Simulation summary

[AM05] Pt5Al3 [Pbam], As substituting for Al (next to 2 Al and 10 Pt), 1 in 12: DOS within ~0.4 eV of EF = 0.332 states/eV per atom
[HSE06] In4Al2P3As3 [Pmm2], neutral As vacancy (site 1 of 3), 24-atom cell: calculated largest spacing between adjacent energy levels near the Fermi level = 0.653 eV, calculated energy gap between occupied and unoccupied states = 0.000 eV
[r2SCAN] MnAuZn6 [P4/mmm]: DOS within ~0.4 eV of EF = 0.288 states/eV per atom, near-EF spin polarization = -22.39 %, maximum spin magnetic moment on a single atom = 3.497 μ_B
[PBEsol] Mn2Cr3GaS8 [R-3m], neutral Cr-on-Mn antisite, 28-atom cell: average outward displacement of the defect's nearest neighbors = -0.011 Å, maximum displacement of a host atom from its unrelaxed position = 0.013 Å
[HSE12] Pb4AsSbBr2 [P2/m], I substituting for Br (site 2 of 2), 1 in 8: calculated energy gap between occupied and unoccupied states = 0.050 eV
[r2SCAN] In6P2AsSb3 [Pmm2], neutral As on the P site (site 2 of 2), 24-atom cell, from the pure elements: energy of formation = -0.13 eV
[r2SCAN] ordered MnAs0.5Sb0.5 [P-6m2]: magnetic moment per atom = 1.88 μ_B/atom
[r2SCAN] antifluorite magnesium silicide, Pd on the Mg site, 1 in 32: a-axis lattice constant = 6.316 Å, average distance from the impurity site to the 4 nearest atoms = 2.693 Å, relative change in volume per atom = -1.064 %
[PBEsol] AgTeI [C2/m], (010)-oriented surface, 4.2 Å film: average distance from each atom to its closest neighbor = 2.630 Å, film thickness measured between the outermost atomic centers = 2.729 Å, closest atom–atom distance = 2.612 Å
[BEEF-vdW] CrMnCoSi [F-43m], (110) surface, 7.9 Å film (remark: doubtful): work function φ = 4.88 eV
[PBEsol] Sn3Ge5Si4 [Cm], neutral Sn on the Si site (next to 1 Ge and 3 Sn), 36-atom cell: calculated energy gap between occupied and unoccupied states = 0.000 eV
[optB88-vdW] Sr2Rh4Sn3Bi [P-4m2], neutral Sn on the Rh site (site 2 of 3), 30-atom cell, from the pure elements (remark: doubtful: it includes the strain energy of another functional's geometry): energy of formation = 1.49 eV